Ba5P2O2 in Ima2, #46 by r²SCAN and r²SCAN+rVV10 -> ε_∞ 6.26, lattice contribution to the static dielectric constant 13.8, refraction index 2.50, linear birefringence 0.079, normal-incidence reflectivity from ε_∞ 0.184, high-frequency polarizability α_∞ 42.0 Å³ per formula unit
Li4Ba3As4 in Immm, #71 by DFT (r2SCAN) -> E_form -1.1 eV atom⁻¹
ordered ZnGe0.5Si0.5As2 in I-4, #82, n-type carriers by r²SCAN + SOC (remark: The undoped crystal's own electrons and holes change the coefficient by 10 μV/K or more up to 10¹⁸ per cm³ at 900 K, and the second set's often at heavier doping and lower temperature too. Those values hang on the gap, and on giving electrons and holes the same relaxation time. r2SCAN usually makes a gap too narrow. HSE06 gives these bands a gap of 1.34 eV) -> maximum PF/τ at 300 K with a Seebeck coefficient of at least 100 μV/K in magnitude 4.4 ×10¹⁰ W/(m K² s), maximum PF/τ at 600 K with a Seebeck coefficient of at least 100 μV/K in magnitude 22 ×10¹⁰ W/(m K² s), maximum PF/τ at 900 K with a Seebeck coefficient of at least 100 μV/K in magnitude 51 ×10¹⁰ W/(m K² s)
ScOCl in Pmmn, #59, absolute temperature 600 K by r²SCAN+rVV10 -> phonon thermal conductivity along the a axis 6.2 W/m·K
AlSbO4 in Cmmm, #65, n-type carriers by HSE06 + SOC -> S at carrier concentration 1e+18 cm⁻³ and T = 900 K -491 μV/K, S at carrier concentration 1e+19 cm⁻³ and T = 900 K -296 μV/K, S at carrier concentration 1e+20 cm⁻³ and T = 900 K -124 μV/K
NbPd2 in Immm, #71, absolute temperature 300 K by DFT (r2SCAN) (remark: metallic, and in good metals electrons carry most of the heat; the lattice part leaves out scattering by electrons, so may be too high) -> Wiedemann–Franz electronic thermal conductivity at 300 K 59 W/m·K, lattice thermal conductivity 13 W/m·K, k_L (no isotope scattering) 13 W/m·K, lattice thermal conductivity at a crystallite size of 100 nm 9.9 W/m·K, lattice thermal diffusivity 5.0 mm²/s, isochoric heat capacity per unit volume 2.54 MJ/(m³ K), heat-capacity-weighted anharmonic phonon linewidth as a percentage of frequency 0.73
Tm(SeO3)Cl in Pnma, #62, absolute temperature 300 K by DFT (r2SCAN) -> third-order force as a percentage of the second-order force for classical thermal displacements 16, percent 4-phonon contribution to τ⁻¹ of heat-carrying phonons 19, percentage contribution of tunneling to thermal conductivity 10
Sr2Zn(BO3)2 in C2/m, #12 by DFT (r2SCAN) (remark: without LO-TO splitting) -> highest phonon wavenumber at q = 0 (without LO–TO splitting) 1265 cm⁻¹